tetragonal Re2CrMoO12 in No. 139 / DFT (PBEsol) / density of states within about 0.4 eV of the Fermi energy: 0.240 states/eV per atom / Voigt–Reuss–Hill shear modulus: 116.5 GPa / VRH Young's modulus: 299.3 GPa / Γ-point frequency of the computational cell's topmost phonon branch: 1047 1/cm / isotropic Poisson ratio (VRH): 0.284 / longitudinal sound velocity vl (polycrystalline): 8.195 km s⁻¹
CoNi3Si8 in Cmmm / DFT-LDA / density of states within about 0.4 eV of the Fermi energy: 0.228 states/eV per atom
hexagonal TaMoC2 in No. 187, O atom occupying a C lattice site, 1 in every 24 substituted / DFT (r2SCAN) / density of states within about 0.4 eV of the Fermi energy: 0.435 states/eV per atom
TiTaC in Imma, Sc substituting for Ta, 25% Sc / PBE+SOC / density of states within about 0.4 eV of the Fermi energy: 0.574 states/eV per atom
Rb2K3Ba3 in Pmma / DFT (PBEsol) / density of states within about 0.4 eV of the Fermi energy: 1.196 states/eV per atom
trigonal Sr2In2GaPb in No. 156 / DFT (PBE) (remark: doubtful) / density of states within about 0.4 eV of the Fermi energy: 0.452 states/eV per atom
orthorhombic TiRuIr2O8 in No. 47 / DFT (PBE) / density of states within about 0.4 eV of the Fermi energy: 0.521 states/eV per atom
trigonal Ta2W2Se5Te3 in No. 156 / optB88-vdW (remark: doubtful) / density of states within about 0.4 eV of the Fermi energy: 0.422 states/eV per atom
orthorhombic WMo2ReSe8 in No. 44 / PBE+D3(BJ) / density of states within about 0.4 eV of the Fermi energy: 0.216 states/eV per atom
trigonal Nb4WCN4 in No. 156, F atom occupying a C lattice site, 1 in every 4 substituted / r²SCAN+SOC / density of states within about 0.4 eV of the Fermi energy: 0.197 states/eV per atom
trigonal ZrPtSe3Te in No. 156, Sb atom occupying a Te lattice site, 1 in every 4 substituted / r²SCAN+D3(BJ) / density of states within about 0.4 eV of the Fermi energy: 0.330 states/eV per atom
trigonal TaNb3V2N6 in No. 156 / DFT (PBEsol) / density of states within about 0.4 eV of the Fermi energy: 0.179 states/eV per atom
monoclinic MoReS4 in No. 12 / DFT-LDA / density of states within about 0.4 eV of the Fermi energy: 0.407 states/eV per atom
trigonal PbGeSi4 in No. 156, neutral vacant Si site (site 1 of 4), 24-atom simulation cell / DFT (PBE) / density of states within about 0.4 eV of the Fermi energy: 0.281 states/eV per atom
ω-tungsten diboride, neutral vacant B site (site 2 of 3), 48-atom simulation cell / DFT (r2SCAN) / density of states within about 0.4 eV of the Fermi energy: 0.266 states/eV per atom
orthorhombic Mo3Fe3Ge2 in No. 47 / rSCAN / density of states within about 0.4 eV of the Fermi energy: 0.639 states/eV per atom / spin polarisation near the Fermi level: -6.42 % / largest atomic spin magnetic moment: 2.788 Bohr magnetons